When the 180° DW on (010) in o-HfO2 (Pca21) (with the tetragonal pattern reversed and the polar layers shifted by half a cell, strained across the polar axis by 0% along a and +3% along b) is calculated with DFT (r2SCAN) (remark: not checked against measurements), the domain wall energy density is 371.4 mJ/m², the Eb for whole-wall migration by one step, oxygen staying within its cation tetrahedron is 208.5 mJ/m² and the ΔP across the wall (O staying in its cation tetrahedron) is 95.7 μC cm⁻².
When the 180° DW on (010) in o-ZrO2 (Pca21) (locally Pbca wall with reversed tetragonal pattern and polar layers in register, biaxial strain +2% across the polar axis) is calculated with DFT (r2SCAN) (remark: not checked against measurements), the domain wall energy density is 45.1 mJ/m², the barrier for the whole domain wall to move one step, with oxygen crossing the cation plane is 222.1 mJ/m² and the change in polarization across the wall, with oxygen crossing the cation plane is 145.1 μC cm⁻².
When the 180° domain wall on (110) in polar orthorhombic (Pca21) Hf0.5Zr0.5O2 (with the tetragonal pattern kept and the polar layers in register, cations ordered in planes that alternate along c) is calculated with HSE06 on r2SCAN+rVV10 geometries (remark: not checked against measurements; the cell's two walls differ), the domain wall energy density is 304.9 mJ/m² and the Eb for whole-wall migration by one step, oxygen staying within its cation tetrahedron is 57.5 mJ/m².